DFT results

| Formula | Space group | System | Theory | Workfunction [eV] | experimental value |
|---|---|---|---|---|---|
| bcc iron (110) surface | Im-3m | 17.7 Å film | r²SCAN | 4.9 | work function = 5.05 eV (bcc, single crystal, (110) face) |
| orthorhombic dinickel germanide (010) surface | - | 5.7 Å film | r²SCAN | 4.8 | - |